Simulation summary

compound & symmetry & system & method & average outward displacement of the defect's nearest neighbors [Å] & largest host-atom relaxation distance [Å] \\
\hline
tetragonal LaYPd$_{6}$ & P4/mmm, no. 123 & neutral vacant palladium site (Va$_\text{Pd}$) (next to 8 Pd and 4 Y), calculated in a cell of 32 atoms & r²SCAN & -0.013 & 0.040 \\
rhombohedral Ga$_{4}$Al$_{3}$P$_{4}$As$_{3}$ & R3m, no. 160 & neutral vacant aluminum site (Va$_\text{Al}$) (site 1 of 3), calculated in a cell of 42 atoms & r²SCAN & -0.081 & 0.108 \\
triclinic InGa$_{6}$Sb$_{7}$ & P1, no. 1 & neutral vacant gallium site (Va$_\text{Ga}$) (site 5 of 6), calculated in a cell of 28 atoms & GGA-PBEsol & -0.343 & 0.414 \\
monoclinic Sr$_{3}$Ga$_{3}$Al$_{2}$ & P2$_{1}$/m, no. 11 & neutral vacant aluminum site (Va$_\text{Al}$), calculated in a cell of 32 atoms & r²SCAN & 0.200 & 0.382 \\
monoclinic K$_{2}$Sn$_{2}$S$_{5}$ & C2/c, no. 15 & neutral vacant sulfur site (Va$_\text{S}$) (site 2 of 3), calculated in a cell of 36 atoms & HSE06 & 0.106 & 0.591 \\
YIrZn4 & F-43m & neutral Ir-on-Y antisite, 24-atom cell & r²SCAN & -0.079 & 0.128 \\
monoclinic CsLiMgS$_{2}$ & C2/m, no. 12 & neutral vacant magnesium site (Va$_\text{Mg}$), calculated in a cell of 30 atoms & r²SCAN & 0.146 & 0.208 \\
tetragonal Sc$_{5}$Pd$_{2}$Au & I4/mcm, no. 140 & neutral vacant scandium site (Va$_\text{Sc}$) (12-fold site), calculated in a cell of 32 atoms & r²SCAN & -0.048 & 0.411 \\